Simulation summary

DFT (r2SCAN) gives a neutral Y self-interstitial in Y2Ge3 (space group Immm, #71) (25-atom supercell, Y-rich conditions) (remark: doubtful: it includes the strain energy of another functional's geometry) a formation energy of 2.01 eV.

HISS predicts that the (001) surface of Ag2Te2Se (space group C2/m) (17.1 Å film) has a density of states within about 0.2 eV of the Fermi level of 0.557 states/eV per atom.

hybrid DFT (HSE06) predicts that a (110)-oriented surface of FeCo5Ga4 (space group P4/mmm, #123) (8.0-Å-thick slab) (remark: doubtful) has a work function of 4.52 eV.

N12 predicts that a neutral Sb vacancy (next to 6 Hf) in Hf3ZrSb2As2 (space group P3m1, #156) (32-atom supercell, referenced to the pure elements) (remark: doubtful: it includes the strain energy of another functional's geometry) has a formation energy of 4.11 eV.

N12 gives Cu-site Ag (4-fold site) in MgCu5O8 (space group I-4m2, #119) (sublattice concentration 1/10) (remark: not the ground state) a density of states within about 0.4 eV of the Fermi level of 1.054 states/eV per atom, a net spin moment of the cell of 0.001 μB and a largest spin moment on one atom of 0.000 μB.

DFT (r2SCAN) gives Y3Te2S2 (space group C2/m, #12) a calculated band gap of 0.00 eV.

B1WC predicts that Sn substituting for C (site 3 of 3) in Ge3SiC4 (space group Cm) (1 in 16) (remark: doubtful: the k-mesh, or the interpolation on it, may be too coarse) has a calculated widest gap near the Fermi level of 0.368 eV and a calculated gap between filled and empty levels of 0.368 eV.

hybrid DFT (HSE06) predicts that Ru4Zn2GaGe (space group P4/mmm, #123) has a density of states within about 0.4 eV of the Fermi level of 0.841 states/eV per atom.

PBEsol+DMFT predicts that kagome potassium vanadium antimonide has a largest lasting moment of a d shell in the paramagnet of 0.341 μB and a largest instantaneous moment of a d shell of 1.911 μB.

DFT (r2SCAN) predicts that Sb-site Pb in USbBi (space group P4/nmm, #129) (sublattice concentration 1/8) has a density of states within about 0.4 eV of the Fermi level of 0.950 states/eV per atom, a net spin moment of the cell of 0.037 μB and a largest spin moment on one atom of 2.315 μB.

DFT (r2SCAN) gives neutral antisite Ge on the Ti sublattice in Ti2Pd9Ge (space group P4/mmm, #123) (cell size N_atoms = 48) a mean outward shift of the defect site's first shell of neighbours of 0.021 Å and a largest shift of a host atom of 0.468 Å.

DFT (PBEsol) gives a (11-20)-oriented surface of Pt2AgB (space group R3m, #160) (6.0-Å-thick slab) a work function of 5.11 eV.